Simulation summary

At the one-shot HSE06 on r²SCAN+rVV10 orbitals and geometries level, a vacuum-separated HfO2 (011) slab containing 8 cation layers and constructed from the monoclinic structure (space group P21/c) (with 2 × (O replaced by 2 F) on each face per 37 Å² cell) (remark: this method missed its lab check; the k-mesh can miss a band edge) shows an ionisation energy (from the bulk band edge, mean of both faces) of 10.50 eV. At the r²SCAN+rVV10 level, a free-standing (100) slab of antipolar orthorhombic (Pbca) Hf0.5Zr0.5O2 with 2 cation layers (indexed on a 10.0 × 5.2 × 5.1 Å cell, Hf and Zr in alternate planes, bare) (remark: the same calculation in HSE06 missed its lab check; the k-mesh can miss a band edge) shows an ionisation energy (from the bulk band edge, mean of both faces) of 7.38 eV. At the one-shot HSE06 on r²SCAN+rVV10 orbitals and geometries level, a c-ZrO2 (100) slab in vacuum (Fm-3m, 5 cation layers) (bare, held to its symmetry) (remark: this method missed its lab check; keeps its phase only while its symmetry is held; the k-mesh can miss a band edge) shows an ionisation energy (from the bulk band edge, mean of both faces) of 8.61 eV. According to one-shot HSE06 on r²SCAN+rVV10 orbitals and geometries, an isolated slab of 10 cation layers cleaved from bulk rutile TiO2 (P42/mnm) along the (100) plane (bare) (remark: this method missed its lab check; the k-mesh can miss a band edge) has an ionisation energy (from the bulk band edge, face with the higher vacuum level) of 8.43 eV and an ionisation energy (from the bulk band edge, face with the lower vacuum level) of 8.40 eV.